At the r2SCAN meta-GGA level, an atomically thin sheet of monoclinic ordered TiSnS$_{0.5}$Se$_{3.5}$ in Cm (1-layer slab) shows a calculated band gap of 0.00 eV.
At the DFT (PBEsol) level, the (110) surface of Fe2CoAl in F-43m (8.0 Å film) shows a calculated band gap of 0.00 eV.
At the DFT-LDA level, orthorhombic FeRu$_{3}$Al$_{12}$ in Amm2 shows a calculated band gap of 0.00 eV.
At the HSE06 hybrid DFT level, a (101)-cut slab of Ca$_{2}$ScPd$_{3}$ (around 10 Å in thickness, indices relative to the ordered structure's axes, outermost Ca exchanged for La) shows a calculated band gap of 0.00 eV.
At the HSE06 hybrid DFT level, Pd3Cu2 in P4/mmm shows a calculated band gap of 0.00 eV.
At the HSE12s level, tetragonal HfTi$_{2}$Si$_{2}$ in P4/mbm shows a calculated band gap of 0.00 eV.
At the HISS level, the orthorhombic BiVO$_{4}$(010) surface in Pbcn (t$_{film}$ = 17.8 Å) shows a calculated band gap of 4.48 eV.
According to TM, triclinic Ba$_{2}$CN$_{2}$BrI in P1 has a calculated band gap of 3.69 eV.